Simulation summary

Within r²SCAN, chlorine trapped by the titanium vacancy in hexagonal Ti2AlN (space group P63/mmc, no. 194) (3-fold Ti-coordinated Cl, one Al atom transferred from the Al to the Ti sublattice) is found to have a nearest Cl–Ti separation of 2.38 angstrom and a Cl–vacancy distance (vacancy on the nearest ideal Al site) of 0.59 angstrom.